{"formula": "Na2GaPuBr6", "sg": "#146", "xc": "r²SCAN+rVV10 shifted to the HSE06 gap", "n∞": 1.83, "high-frequency relative permittivity": 3.34, "refractive index at 589 nm": 1.87, "optical birefringence (λ → ∞)": 0.008, "double refraction for 589 nm light": 0.009, "reciprocal dispersive power": 24}
{"formula": "KFeAs2O7", "sg": "#2", "xc": "r²SCAN+U shifted to the HSE06 gap", "n∞": 1.77, "high-frequency relative permittivity": 3.12, "refractive index at 589 nm": 1.80, "optical birefringence (λ → ∞)": 0.023, "double refraction for 589 nm light": 0.026, "reciprocal dispersive power": 28}